Relaxed structures from a DFT study of a P vacancy near the interface of Al2O3 on In-terminated InP(001)

They can include metastable forms and reference structures, such as a clean host or a free molecule. Learned potentials proposed many of the starting structures, and made any amorphous part.

A periodic cell (Al58H2In56O98P47, charge +1), relaxed in r2SCAN:
261
Lattice="11.8136 0 0 0 11.8136 0 0.3338 0.4991 31.6408" pbc="T T T"
In 0.508 0.13 0.063
In 8.979 3.043 0.144
O 7.882 10.848 0.117
In 2.75 3.3 0.225
In 11.513 6.27 0.163
In 6.051 0.034 0.425
In 8.91 9.213 0.889
In 2.921 9.07 0.982
P 4.501 4.756 1.539
P 7.393 1.777 1.694
P 10.27 4.639 1.694
P 1.524 1.711 1.819
P 1.342 7.4 1.842
P 7.289 7.483 1.752
P 10.629 10.774 1.84
P 4.525 10.632 2.026
In 5.871 3.273 3.127
In 8.944 0.297 3.178
In 11.792 3.186 3.179
In 3.044 6.065 3.21
In 8.821 6.089 3.234
In 11.835 9.104 3.294
In 2.95 0.32 3.376
In 5.948 8.982 3.352
P 4.512 1.778 4.73
P 10.332 1.766 4.741
P 1.514 4.616 4.675
P 7.35 4.641 4.725
P 10.329 7.582 4.698
P 7.473 10.569 4.667
P 4.393 7.581 4.778
P 1.518 10.554 4.782
In 5.968 0.221 6.147
In 11.85 6.119 6.137
In 11.802 0.238 6.176
In 2.968 3.18 6.197
In 8.84 3.198 6.209
In 5.915 6.121 6.215
In 8.891 9.086 6.181
In 2.965 9.093 6.256
P 1.484 1.699 7.664
P 7.391 1.697 7.688
P 4.43 4.652 7.688
P 10.35 4.678 7.653
P 1.464 7.597 7.678
P 7.392 7.629 7.668
P 4.471 10.59 7.668
P 10.342 10.566 7.675
In 2.966 0.232 9.132
In 5.899 3.17 9.146
In 11.804 3.174 9.114
In 2.956 6.132 9.131
In 8.887 6.162 9.124
In 5.916 9.099 9.144
In 11.793 9.07 9.139
In 8.868 0.221 9.153
P 4.418 1.709 10.641
P 10.348 1.71 10.625
P 1.46 4.665 10.599
P 7.389 4.684 10.591
P 4.431 7.598 10.614
P 1.458 10.566 10.6
P 7.38 10.567 10.633
P 10.341 7.605 10.664
In 2.917 9.068 12.034
In 5.922 0.249 12.101
In 11.793 0.195 12.098
In 2.903 3.188 12.06
In 8.859 3.216 12.053
In 11.83 6.104 12.11
In 5.942 6.156 12.086
In 8.833 9.082 12.108
P 7.395 1.773 13.543
P 4.396 10.53 13.484
P 1.458 1.726 13.583
P 4.436 4.619 13.553
P 10.328 4.668 13.615
P 7.393 7.595 13.626
P 1.418 7.654 13.621
P 10.257 10.591 13.579
In 3.226 6.39 14.812
In 11.405 2.804 14.932
In 5.936 9.194 14.992
In 2.952 11.994 14.963
In 8.847 0.339 15.085
In 5.929 3.191 15.077
In 11.58 9.034 15.101
In 8.911 6.162 15.162
P 4.599 1.465 16.421
P 1.334 10.629 16.389
P 7.214 10.797 16.484
P 7.466 4.545 16.61
P 4.602 7.581 16.557
P 10.454 7.461 16.721
P 10.452 1.438 16.756
In 8.817 9.154 17.526
In 2.834 9.011 17.555
In 3.064 2.896 17.704
In 6.444 6.385 17.972
In 8.908 2.91 18.128
In 1.877 5.471 18.235
O 1.48 7.542 18.339
In 6.048 0.351 18.479
O 7.286 8.123 18.593
In 1.086 11.689 18.696
O 1.573 1.907 18.843
O 7.767 1.386 19.157
O 4.49 3.283 19.184
O 2.735 10.335 19.186
H 9.557 4.001 19.298
O 8.605 10.241 19.378
O 3.443 5.933 19.685
O 4.334 0.689 19.77
Al 0.805 8.161 19.816
O 5.638 10.239 19.828
O 0.814 4.553 19.891
O 11.216 9.191 19.928
Al 7.136 9.295 19.926
Al 4.7 4.761 20.041
O 6.119 5.81 19.984
Al 1.136 2.842 20.274
Al 10.072 10.658 20.348
Al 4.008 10.843 20.326
O 11.637 11.635 20.308
Al 4.387 2.193 20.8
O 11.762 7 20.854
O 2.233 8.278 20.943
Al 7.951 1.396 20.967
O 11.407 2.44 21
O 6.243 2.15 21.164
Al 3.109 6.793 21.177
O 9.531 0.459 21.327
O 2.617 2.882 21.258
Al 0.445 5.439 21.37
O 7.15 8.238 21.395
O 4.759 3.992 21.626
Al 6.227 6.704 21.558
Al 10.832 8.38 21.626
O 8.513 3.043 21.717
O 9.508 9.634 21.707
Al 11.362 0.79 21.883
O 3.165 10.6 21.942
Al 10.243 3.231 22.122
O 2.122 5.608 22.098
O 4.558 6.897 22.123
O 7.294 11.919 22.143
Al 6.714 3.643 22.169
O 4.264 1.083 22.372
O 10.886 4.877 22.354
Al 2.112 9.226 22.497
O 1.244 0.884 22.582
Al 3.055 4.045 22.612
O 6.911 5.421 22.575
O 9.761 7.395 22.668
Al 8.38 8.602 22.741
O 0.305 9.105 22.656
Al 5.942 1.024 22.842
Al 8.928 11.489 23.025
Al 2.83 12.042 23.052
O 10.808 11.482 23.284
O 10.965 2.271 23.429
O 6.458 2.65 23.607
Al 10.2 5.997 23.628
O 2.819 8.068 23.691
O 1.58 3.72 23.761
O 4.118 4.728 23.893
O 8.478 9.992 23.925
Al 1.049 2.021 23.984
Al 3.773 6.54 24.012
Al 11.778 10.252 24.003
O 8.78 1.118 24.149
O 7.541 7.709 24.057
O 1.81 10.359 24.182
Al 7.178 6.015 24.277
O 8.892 5.186 24.449
O 6.121 0.401 24.604
O 2.772 1.217 24.565
O 11.672 6.347 24.567
Al 7.286 1.716 24.834
Al 1.135 5.096 24.874
O 5.276 6.842 24.864
Al 10.257 1.616 25.09
Al 2.381 8.956 25.177
Al 8.128 8.949 25.341
O 12.044 1.42 25.423
Al 5.016 4.498 25.394
O 6.746 4.748 25.434
O 2.565 5.964 25.376
O 10.976 9.562 25.405
O 6.332 9.558 25.618
O 9.411 7.592 25.767
Al 8.485 4.119 25.903
Al 11.33 7.763 25.86
O 10.18 3.31 25.959
Al 3.666 1.369 26.09
O 4.595 2.925 26.144
Al 5.384 8.153 26.068
Al 6.054 11.228 26.082
O 7.786 2.495 26.272
O 1.224 8.312 26.321
O 3.7 8.748 26.3
O 9.701 0.46 26.487
O 1.019 4.27 26.451
O 4.538 11.788 26.767
O 8.57 9.723 26.929
Al 10.245 10.517 26.892
Al 0.728 0.97 27.014
O 4.476 5.297 26.995
Al 2.6 5.077 27.149
Al 11.382 3.586 27.239
O 11.084 6.533 27.186
Al 9.316 6.639 27.246
O 6.573 7.434 27.234
O 12.042 11.164 27.233
O 2.368 1.43 27.33
O 8.648 5.036 27.443
O 6.91 12.085 27.417
Al 8.404 1.277 27.602
Al 2.577 8.092 27.699
Al 4.798 3.626 27.902
O 11.512 1.993 28.049
O 1.914 6.432 28.089
Al 5.553 6.308 28.244
Al 7.661 8.848 28.281
O 3.057 3.789 28.38
O 10.803 9.416 28.423
O 4.158 7.553 28.466
Al 5.365 12.155 28.546
O 4.869 2.061 28.639
O 6.157 4.607 28.623
Al 12.078 6.135 28.552
O 6.092 9.668 28.638
O 8.84 7.462 28.677
O 8.587 2.668 28.775
O 11.66 4.432 28.815
O 1.992 9.519 28.819
Al 0.397 10.363 28.771
Al 7.885 4.244 28.908
Al 3.051 1.913 28.96
O 9.199 12.106 29.036
Al 10.633 1.23 29.421
O 3.671 11.938 29.356
Al 5.151 8.536 29.553
Al 10.019 8.388 29.69
O 11.479 7.113 29.805
O 8.478 9.531 29.794
O 6.082 7.064 29.915
O 11.782 11.717 29.887
Al 3.004 10.484 29.958
Al 8.031 11.2 30.003
O 6.432 12.017 30.02
O 1.726 2.159 30.157
Al 0.551 3.496 30.177
O 8.111 4.831 30.611
O 10.9 2.485 30.731
O 4.141 9.34 30.698
H 4.276 2.98 30.882
O 1.267 4.747 31.196
O 10.372 8.415 31.446
O 2.081 10.808 31.412
In 6.778 6.202 31.636

A periodic cell (Al58H2In56O98P47, charge +2, net moment 1 μB), relaxed in r2SCAN:
261
Lattice="11.8136 0 0 0 11.8136 0 0.3338 0.4991 31.6408" pbc="T T T"
In 0.508 0.136 0.059
In 8.985 3.042 0.143
O 7.899 10.857 0.101
In 2.754 3.298 0.201
In 11.51 6.279 0.158
In 6.062 0.032 0.414
In 8.918 9.223 0.887
In 2.932 9.074 0.992
P 4.519 4.738 1.537
P 7.412 1.764 1.698
P 10.29 4.632 1.693
P 1.549 1.706 1.814
P 1.358 7.39 1.841
P 7.315 7.476 1.759
P 10.647 10.765 1.849
P 4.554 10.623 2.031
In 5.894 3.261 3.125
In 8.965 0.287 3.182
In 11.82 3.179 3.171
In 3.068 6.051 3.202
In 8.847 6.078 3.235
In 0.043 9.091 3.294
In 2.976 0.313 3.368
In 5.974 8.97 3.353
P 10.371 1.749 4.743
P 4.546 1.757 4.737
P 1.55 4.594 4.682
P 7.384 4.62 4.731
P 10.364 7.559 4.709
P 7.506 10.548 4.678
P 4.426 7.558 4.779
P 1.554 10.537 4.782
In 6.002 0.199 6.149
In 0.077 6.096 6.14
In 11.842 0.22 6.171
In 3.006 3.156 6.2
In 8.881 3.177 6.205
In 5.949 6.1 6.212
In 3.005 9.073 6.249
In 8.928 9.062 6.182
P 1.535 1.662 7.681
P 7.443 1.665 7.695
P 4.475 4.624 7.699
P 10.4 4.643 7.665
P 1.517 7.57 7.685
P 7.437 7.596 7.679
P 10.395 10.535 7.679
P 4.519 10.553 7.682
In 3.011 0.183 9.142
In 8.919 0.183 9.146
In 5.956 3.142 9.138
In 11.862 3.144 9.119
In 3.006 6.106 9.136
In 8.935 6.125 9.123
In 11.85 9.042 9.135
In 5.967 9.064 9.153
P 4.482 1.668 10.635
P 10.417 1.653 10.636
P 1.505 4.647 10.618
P 7.449 4.645 10.609
P 4.497 7.552 10.641
P 1.525 10.496 10.638
P 10.403 7.568 10.665
P 7.452 10.52 10.652
In 2.992 3.178 12.029
In 8.93 3.164 12.034
In 5.989 0.214 12.085
In 6.006 6.117 12.111
In 11.886 6.098 12.13
In 2.975 8.98 12.08
In 8.912 9.029 12.111
In 11.852 11.948 12.105
P 1.549 1.691 13.545
P 7.488 1.721 13.545
P 4.469 10.486 13.473
P 4.514 4.568 13.555
P 10.391 4.619 13.629
P 10.357 10.491 13.635
P 1.528 7.528 13.709
P 7.498 7.539 13.661
In 11.588 2.823 14.908
In 3.052 11.987 14.919
In 5.987 3.123 15.047
In 3.152 6.064 15.04
In 5.982 9.123 14.966
In 11.811 9.022 15.138
In 8.882 12.035 15.051
In 8.886 5.98 15.178
P 4.674 1.431 16.424
P 1.426 10.725 16.411
P 4.614 7.548 16.505
P 7.22 10.766 16.473
P 10.357 1.579 16.705
P 7.379 4.549 16.674
P 10.428 7.43 16.714
In 2.937 9.052 17.491
In 3.111 2.974 17.606
In 8.788 9.158 17.57
In 6.338 6.436 18.033
In 0.375 0.463 18.209
In 8.819 3.013 18.196
O 1.402 7.953 18.418
In 6.031 0.373 18.524
O 1.432 2.229 18.633
O 7.285 8.142 18.637
In 11.808 6.461 18.692
O 7.781 1.419 19.146
O 4.452 3.342 19.13
H 9.679 4.138 19.198
O 2.667 10.157 19.308
O 8.606 10.285 19.363
O 3.416 6.035 19.644
O 4.243 0.712 19.729
O 0.614 4.753 19.829
Al 1.283 9.071 19.782
O 5.621 10.309 19.819
Al 4.59 4.836 20.007
O 6.092 5.806 20.009
Al 7.123 9.34 19.961
O 11.375 9.378 20.019
O 11.545 11.843 20.112
Al 1.056 3.05 20.155
Al 10.073 10.733 20.35
Al 3.945 10.876 20.338
Al 4.328 2.25 20.746
O 11.559 6.986 20.724
Al 7.928 1.445 20.97
O 11.377 2.558 20.957
O 6.206 2.187 21.1
Al 3.051 6.82 21.124
O 2.191 8.323 21.106
O 2.526 2.992 21.15
O 9.508 0.503 21.327
Al 0.373 5.528 21.434
O 7.105 8.267 21.406
O 4.694 4.008 21.583
Al 6.159 6.735 21.575
Al 10.883 8.427 21.58
O 9.49 9.625 21.632
O 8.484 3.097 21.67
Al 11.343 0.891 21.846
O 3.144 10.643 21.98
Al 10.206 3.3 22.125
Al 6.643 3.69 22.127
O 2.05 5.659 22.087
O 4.487 6.922 22.137
O 7.263 11.957 22.113
O 4.219 1.168 22.319
O 10.846 4.927 22.419
O 1.222 0.934 22.541
Al 3.001 4.091 22.577
O 6.854 5.449 22.577
Al 2.122 9.258 22.641
O 9.798 7.455 22.683
Al 8.393 8.611 22.721
O 0.302 9.104 22.7
Al 5.9 1.061 22.807
Al 8.914 11.524 23.014
Al 2.81 12.119 23.016
O 10.806 11.488 23.213
O 10.936 2.276 23.381
O 6.436 2.669 23.556
O 1.549 3.747 23.741
Al 10.164 6.072 23.691
O 2.837 8.112 23.797
O 4.088 4.75 23.863
O 8.481 10.013 23.892
Al 1.019 2.049 23.966
Al 3.763 6.567 24.006
O 7.543 7.724 24.04
Al 11.744 10.271 24.012
O 8.757 1.144 24.127
O 1.774 10.371 24.235
Al 7.132 6.038 24.282
O 2.747 1.251 24.54
O 8.853 5.214 24.455
O 6.086 0.426 24.564
O 11.673 6.381 24.587
Al 7.252 1.743 24.8
Al 1.12 5.114 24.881
O 5.275 6.851 24.86
Al 10.226 1.638 25.085
Al 2.372 8.999 25.267
Al 8.125 8.967 25.318
O 12.014 1.424 25.393
Al 4.973 4.521 25.382
O 6.709 4.746 25.419
O 2.561 5.959 25.385
O 10.955 9.583 25.417
O 6.32 9.571 25.591
O 9.411 7.595 25.747
O 10.158 3.324 25.941
Al 8.449 4.132 25.894
Al 11.33 7.786 25.884
Al 6.03 11.244 26.047
Al 3.644 1.384 26.071
O 4.567 2.941 26.123
Al 5.377 8.169 26.069
O 7.764 2.5 26.245
O 0.997 4.27 26.446
O 1.21 8.333 26.382
O 3.701 8.754 26.369
O 9.679 0.468 26.463
O 4.514 11.795 26.73
O 8.555 9.724 26.916
Al 10.225 10.53 26.9
Al 0.706 0.98 26.991
O 4.463 5.307 26.998
Al 11.355 3.595 27.234
Al 2.587 5.076 27.151
O 11.069 6.534 27.188
Al 9.302 6.642 27.234
O 6.549 7.442 27.236
O 12.025 11.177 27.235
O 2.346 1.435 27.308
O 8.625 5.042 27.435
O 6.89 12.088 27.388
Al 8.383 1.282 27.582
Al 2.572 8.08 27.754
Al 4.788 3.63 27.891
O 11.491 1.997 28.031
O 1.9 6.42 28.103
Al 5.538 6.312 28.257
Al 7.642 8.849 28.272
O 3.046 3.783 28.372
O 10.79 9.422 28.419
O 4.139 7.531 28.528
Al 5.357 12.149 28.53
O 4.859 2.056 28.61
O 6.141 4.612 28.63
Al 12.06 6.131 28.554
O 6.071 9.674 28.625
O 8.829 7.468 28.662
O 8.561 2.667 28.753
O 11.64 4.429 28.814
O 1.98 9.519 28.849
Al 0.389 10.365 28.769
Al 3.041 1.91 28.94
Al 7.87 4.245 28.905
O 9.195 12.104 29.007
O 3.662 11.937 29.336
Al 10.628 1.224 29.41
Al 5.154 8.542 29.568
Al 10.004 8.39 29.682
O 11.465 7.114 29.803
O 8.463 9.532 29.782
O 6.109 7.081 29.919
O 11.773 11.715 29.89
Al 3.003 10.492 29.97
Al 8.033 11.203 29.989
O 6.433 12.02 30.006
O 1.72 2.154 30.145
Al 0.545 3.493 30.168
O 8.114 4.824 30.61
O 10.894 2.48 30.722
O 4.152 9.359 30.71
H 4.284 2.986 30.859
O 1.266 4.74 31.189
O 10.367 8.423 31.438
O 2.097 10.826 31.432
In 6.791 6.204 31.635

A periodic cell (Al58H2In56O98P47, net moment 1 μB), relaxed in r2SCAN:
261
Lattice="11.8136 0 0 0 11.8136 0 0.3338 0.4991 31.6408" pbc="T T T"
In 6.447 5.699 0.001
In 0.498 0.132 0.066
In 8.981 3.044 0.15
O 7.895 10.85 0.092
In 2.749 3.295 0.215
In 11.499 6.286 0.161
In 6.064 0.028 0.417
In 8.911 9.219 0.895
In 2.927 9.074 0.996
P 4.518 4.727 1.551
P 7.415 1.756 1.706
P 10.29 4.629 1.698
P 1.545 1.696 1.819
P 1.358 7.385 1.845
P 7.313 7.467 1.766
P 10.643 10.755 1.859
P 4.556 10.616 2.035
In 8.965 0.276 3.213
In 5.894 3.248 3.152
In 11.819 3.17 3.194
In 3.061 6.039 3.227
In 8.843 6.067 3.257
In 0.04 9.081 3.32
In 2.973 0.301 3.387
In 5.973 8.961 3.375
P 1.549 4.576 4.704
P 7.386 4.606 4.749
P 10.364 7.543 4.726
P 7.507 10.531 4.699
P 4.543 1.74 4.754
P 10.375 1.737 4.762
P 4.428 7.543 4.793
P 1.556 10.522 4.798
In 5.997 0.18 6.19
In 11.847 0.205 6.213
In 3.004 3.131 6.244
In 8.885 3.162 6.244
In 0.072 6.078 6.182
In 8.927 9.04 6.223
In 5.947 6.082 6.251
In 3.003 9.051 6.285
P 1.541 1.631 7.722
P 7.444 1.646 7.714
P 4.472 4.606 7.724
P 10.403 4.621 7.698
P 1.519 7.546 7.71
P 7.44 7.57 7.71
P 4.517 10.528 7.708
P 10.403 10.511 7.702
In 8.925 0.164 9.183
In 5.959 3.124 9.184
In 11.875 3.129 9.181
In 2.995 6.073 9.195
In 8.933 6.095 9.187
In 5.957 9.031 9.202
In 11.861 9.024 9.19
In 3.006 11.947 9.216
P 4.484 1.646 10.656
P 10.422 1.623 10.658
P 1.51 4.622 10.676
P 7.441 4.619 10.653
P 4.489 7.524 10.677
P 10.425 7.535 10.697
P 1.536 10.436 10.71
P 7.458 10.492 10.667
In 3.004 3.136 12.114
In 8.954 3.144 12.09
In 8.923 9 12.141
In 5.986 11.994 12.115
In 5.965 6.066 12.182
In 11.889 6.077 12.233
In 2.952 8.874 12.205
In 11.876 11.95 12.17
P 4.456 10.467 13.491
P 1.509 1.698 13.591
P 7.494 1.679 13.556
P 4.468 4.578 13.627
P 10.38 10.451 13.649
P 10.412 4.554 13.659
P 7.49 7.523 13.667
P 1.605 7.362 13.863
In 3.053 12.012 14.925
In 5.964 3.084 15.037
In 5.957 9.09 14.986
In 8.897 5.939 15.147
In 11.867 8.968 15.126
In 8.938 12.038 15.066
In 11.928 3.159 15.239
In 2.989 5.635 15.484
P 1.441 10.706 16.413
P 7.219 10.765 16.446
P 4.574 1.512 16.47
P 4.593 7.491 16.459
P 10.394 1.604 16.649
P 7.379 4.53 16.658
P 10.417 7.422 16.695
In 3.016 3.279 17.448
In 2.971 9.032 17.469
In 8.786 9.16 17.533
In 6.336 6.452 17.98
In 8.849 2.98 18.133
In 0.378 0.522 18.156
In 5.999 0.402 18.438
O 1.414 7.945 18.413
O 1.465 2.274 18.585
In 11.81 6.457 18.647
O 7.323 8.121 18.637
O 7.758 1.418 19.12
O 4.372 3.371 19.089
H 9.655 4.093 19.203
O 2.692 10.142 19.304
O 8.625 10.274 19.35
O 3.406 6.064 19.64
O 4.27 0.701 19.746
O 0.627 4.763 19.81
Al 1.298 9.077 19.755
O 5.627 10.283 19.81
Al 7.132 9.338 19.927
Al 4.579 4.854 19.962
O 6.083 5.821 19.981
O 11.391 9.386 20.02
Al 1.072 3.059 20.107
O 11.563 11.85 20.087
Al 10.089 10.736 20.315
Al 3.97 10.863 20.319
Al 4.307 2.275 20.678
O 11.555 6.989 20.705
Al 7.924 1.456 20.925
O 11.398 2.564 20.941
O 6.203 2.213 21.081
O 2.515 3.002 21.145
Al 3.051 6.841 21.116
O 2.184 8.34 21.11
O 9.515 0.515 21.303
Al 0.383 5.536 21.401
O 7.115 8.275 21.395
O 4.69 4.037 21.55
Al 6.157 6.746 21.535
Al 10.893 8.435 21.559
O 9.506 9.649 21.633
O 8.489 3.105 21.653
Al 11.358 0.885 21.788
O 3.158 10.662 21.985
Al 10.215 3.3 22.09
Al 6.643 3.711 22.088
O 2.052 5.675 22.086
O 4.491 6.944 22.132
O 7.267 11.986 22.097
O 4.215 1.229 22.307
O 10.857 4.93 22.397
O 1.221 0.94 22.525
Al 3.01 4.099 22.547
O 6.858 5.469 22.555
Al 2.12 9.28 22.636
O 9.799 7.466 22.672
Al 8.397 8.625 22.701
O 0.299 9.106 22.7
Al 5.9 1.106 22.758
Al 8.921 11.534 22.976
Al 2.826 12.161 22.976
O 10.812 11.509 23.203
O 10.939 2.305 23.377
O 6.444 2.703 23.533
O 1.558 3.753 23.733
Al 10.174 6.069 23.655
O 4.091 4.763 23.844
O 2.838 8.123 23.791
Al 1.005 2.061 23.938
O 8.478 10.03 23.879
Al 3.771 6.581 23.97
O 7.546 7.74 24.035
Al 11.737 10.279 23.998
O 8.762 1.148 24.11
O 1.756 10.365 24.246
Al 7.144 6.05 24.255
O 8.861 5.228 24.443
O 6.079 0.455 24.54
O 2.743 1.253 24.525
O 11.668 6.385 24.581
Al 7.258 1.761 24.761
Al 1.124 5.12 24.858
O 5.27 6.861 24.853
Al 10.229 1.647 25.057
Al 2.362 8.999 25.259
Al 8.126 8.984 25.302
O 12.015 1.439 25.381
Al 4.974 4.547 25.364
O 6.712 4.769 25.407
O 2.563 5.964 25.375
O 10.949 9.592 25.41
O 6.314 9.589 25.585
O 9.406 7.611 25.752
O 10.152 3.331 25.938
Al 8.447 4.143 25.879
Al 11.321 7.79 25.872
Al 3.643 1.399 26.047
Al 6.029 11.271 26.017
O 4.561 2.962 26.108
Al 5.372 8.182 26.053
O 7.757 2.508 26.219
O 0.993 4.283 26.433
O 1.203 8.333 26.382
O 3.693 8.758 26.367
O 9.681 0.478 26.451
O 4.516 11.813 26.716
O 8.55 9.738 26.907
Al 10.222 10.539 26.884
Al 0.707 0.987 26.973
O 4.461 5.322 26.992
Al 2.582 5.087 27.131
Al 11.356 3.6 27.22
O 11.064 6.539 27.184
Al 9.298 6.65 27.227
O 6.536 7.461 27.235
O 12.023 11.187 27.231
O 2.348 1.442 27.293
O 8.617 5.05 27.425
O 6.889 12.095 27.378
Al 8.381 1.292 27.558
Al 2.568 8.086 27.748
Al 4.782 3.641 27.874
O 11.493 2.001 28.021
O 1.897 6.424 28.097
Al 5.529 6.322 28.25
Al 7.637 8.86 28.26
O 3.041 3.791 28.355
O 10.79 9.426 28.41
Al 12.057 6.135 28.547
O 4.131 7.539 28.534
Al 5.358 12.159 28.517
O 4.856 2.066 28.598
O 6.135 4.62 28.621
O 6.07 9.683 28.636
O 8.547 2.674 28.732
O 8.822 7.474 28.656
O 11.64 4.431 28.805
O 1.978 9.526 28.847
Al 0.387 10.371 28.761
Al 3.037 1.918 28.926
Al 7.864 4.251 28.895
O 9.194 12.115 28.998
O 3.663 11.941 29.324
Al 10.632 1.227 29.399
Al 5.152 8.545 29.571
Al 10 8.398 29.673
O 11.461 7.113 29.801
O 8.464 9.543 29.766
O 6.101 7.08 29.922
O 11.77 11.716 29.887
Al 3.004 10.5 29.968
Al 8.031 11.212 29.978
O 6.433 12.035 30
O 1.716 2.153 30.131
Al 0.545 3.494 30.161
O 8.107 4.82 30.605
O 10.889 2.483 30.71
O 4.149 9.364 30.711
H 4.268 2.993 30.85
O 1.265 4.735 31.186
O 10.36 8.431 31.429
O 2.098 10.831 31.429
